- bare (0001) face of beta-Si<sub>3</sub>N<sub>4</sub>, C atom (in C2H6N; bonded to 3 H and N; 2.3 Å above the adsorbate-free surface's top heavy atom) of reacted Ti(NMe2)4 (split into C6H18N3Ti (on N and Si) and C2H6N (on Si)), at a coverage of 0.67/nm²: r2SCAN on r2SCAN+rVV10 geometries (remark: the surface is metastable, as it has a lower form; other products may be lower) Bader charge of C (ground state) 0.33 e, Bader charge of C (with the core hole, counting its charge) -0.77 e, adsorbate's gain of Bader electrons with the core hole (which overstates the charge transfer) 0.17
- bare iridium (111) substrate, band of the Ir-Si stretch of Si bonded to three C and Ir (mixed with the skeletal bend at Si bonded to three C and Ir; one mode per cell) at the reacting site before the step Cl* + SiMe3* → SiMe3Cl (earlier: SiMe3Cl dissociates at its bond to Cl), 1.0 nm² supercell: PBEsol (remark: such values missed their lab check in r2SCAN+rVV10) harmonic wavenumber 301 cm-1
- outward diffusion of H at the ferromagnetic Ni(111) surface, the most weakly bound atom of an adsorbed layer of 14.7 H atoms/nm² (7 per cell), with the others left on the surface, from its most stable site 2.15 to 4.3 Å deep to that up to 2.15 Å deep: RPBE on rescaled rev-vdW-DF2 geometries (remark: not checked against measurements) overall barrier (without zero-point energy) 0.42 eV
- HZO (No. 7), substitutional Au impurity at the Hf site, net magnetization 0 μB (q = +1), 1 μB (q = 0): r2SCAN (remark: such values missed their lab check) emission width at 0 K (electron capture at charge +1) 0.55 eV
- reaction Mo(CH2CHCH2)Cp(CO)2* + H* → Mo(CH2CHCH2)(CO)2* + CpH* on Mo(111): rev-vdW-DF2 (remark: this method puts whole depositions too far uphill) reaction energy (each species adsorbed separately) -0.32 eV
- a Si dangling bond (backed by two Si and one O) near the interface of Al2O3 on Si(001), 0.6 Å into the Si from interface 2, the lower (001) face of Si against Al2O3, total charge 0, reaction: Si• + HF → Si-F + H: HSE06 (remark: one path at one site in one model; the released atom ends up bonded, not free; an end point may not be fully relaxed; more than one step, with one saddle converged; not checked against measurements) reverse barrier 1.82 eV
- initially bare Si(100), with buckled dimers (p(2×2)), after adding 10.2 Cl per nm², one impact of a neutral 15 eV Ar atom, incident along the normal, on a line that passes 1.55 Å from Cl 0.7 Å below the top and 1.81 Å from Cl 1.9 Å below the top, slab at 0 K: r2SCAN molecular dynamics (remark: not checked against measurements; one trajectory, not a mean) exit angle of the reflected Ar (from the normal) 21 degrees, scattering angle of the reflected Ar (from its incident direction) 159 degrees
- corundum (alumina), defect pair of a substitutional Ca impurity at the Al site and a Cu interstitial, charge +1, spin 1/2, about C1 symmetry, nucleus: Cu with 6 O at 1.86 to 2.03 Å and 2 Al at 2.23 to 2.27 Å, part of the defect and with the most spin: DD-PBE0 on HSE06 geometries net spin on the atom (in its Voronoi cell) 0.735 electrons
- magnesium zinc oxide (MgZnO<sub>2</sub>) (No. 26), substitutional Ge impurity at the Mg site, alloy with an ordered atomic arrangement: r2SCAN (remark: this charge state isn't settled) Bader charge of the Ge atom (defect charge +2) 2.43 e, Bader charge of the Ge atom (defect charge 0) 1.31 e
- amorphous In-Ga-Zn-O (In:Ga:Zn = 3:1:2), In atom (bonded to 5 O; 2.58 Å from the defect) at an O vacancy (charge +2; the missing O was bonded to 3 In; nearest metals In at 2.5 Å, In at 2.6 Å, In at 3.0 Å, Zn at 3.2 Å and Zn at 3.4 Å): r2SCAN (remark: not checked against measurements; a learned potential made the glass; without the cell's charged background, about 0.2 eV higher per unit of positive charge; with the core hole its sign may differ) initial-state In 1s binding-energy shift (relative to its element's mean in the defect-free film) -0.05 eV, initial-state In 1s binding-energy shift (relative to the same atom without the defect) -0.22 eV
- gaseous SiI, name: iodosilylidyne radical: binary-encounter-Bethe (BEB) theory on G0W0 levels//ωB97X-D3(BJ) (remark: not checked against measurements) electron energy at the peak of the ionization cross section 49 eV
- N(CH<sub>3</sub>)<sub>3</sub> adsorbate on Al/Cu-terminated θ-phase CuAl<sub>2</sub>(101): detailed balance with unit sticking on optB88-vdW//rev-vdW-DF2 (remark: the same calculation in rev-vdW-DF2 missed its lab check on binding energies) log10 of the desorption rate constant in s⁻¹ (200 °C) 5.9, log10 of the desorption rate constant in s⁻¹ (300 °C) 7.6, log10 of the desorption rate constant in s⁻¹ (400 °C) 8.9
- clean wurtzite ZnO(10-10) surface, recoil ejection of O from the surface, 50° off-normal (outward) kick at a random open azimuth to the topmost O with 3 O-Zn bonds to the surface, 9.661 eV, one trajectory, 1.34 nm² cell, 0 K: r2SCAN molecular dynamics (remark: may be off, as the trajectory didn't conserve energy well) magnetic moment within the O's atomic spheres (at 7.75 fs) 0.00 μB, magnetic moment within the O's atomic spheres (at 15.37 fs) 0.00 μB, magnetic moment within the O's atomic spheres (at 25.42 fs) 1.02 μB, magnetic moment within the O's atomic spheres (at 36.67 fs) 1.19 μB, magnetic moment within the O's atomic spheres (at 52.91 fs) 1.34 μB, magnetic moment within the O's atomic spheres (at 74.55 fs) 1.51 μB
- Ga dangling bond back-bonded to three N atoms near the interface of SiO<sub>2</sub> on the polar faces of Al<sub>0.25</sub>Ga<sub>0.75</sub>N, 0.6 Å into the Al0.25Ga0.75N from interface 1, the metal face, (0001), of Al0.25Ga0.75N against SiO2, total charge 0, reaction: among the atoms of Ga-Cl + H2O, a step that breaks Al-Cl and forms Al-O: r2SCAN+rVV10 (remark: one path at one site in one model; may include a change elsewhere in the stack; not checked against measurements) energy of the final state relative to the neutral passivated site alone and H2O in the gas -1.76 eV
- m-hafnium oxide, substitutional B impurity at the Hf site, defect charge +3, off-center B resembling an interstitial next to a vacancy, scattering by free carriers excluded, 1e20 defects per cm³, mean over crystal directions: r2SCAN + T-matrix and Boltzmann transport (remark: this method missed its lab check on dopants that give free carriers; the defect's scattering is probably a little low; the host's anharmonic force constants fit less well than usual) lattice thermal conductivity at 200 K 12.4 W/(m K), lattice thermal conductivity at 400 K 7.25 W/(m K), lattice thermal conductivity at 600 K 5.31 W/(m K)
- osmium (No. 194), C bound to a monovacancy, nearest neighbors of C: 5 Os: PBEsol on rescaled r2SCAN geometries (remark: not checked against measurements) binding energy of interstitial C to the vacancy (positive if they attract, without zero-point energy) 1.82 eV, binding energy of interstitial C to the vacancy (positive if they attract, with zero-point energy from r2SCAN) 1.83 eV